Computed values

| formula | symmetry | functional | remark | energy of mixing from Sn3Si2 and Sn3Ge2 in the Imma structure [meV/atom] |
|---|---|---|---|---|
| Sn$_6$Si$_3$Ge | Imm2 | optB86b-vdW | doubtful: it includes the strain energy of another functional's geometry | 4.111 |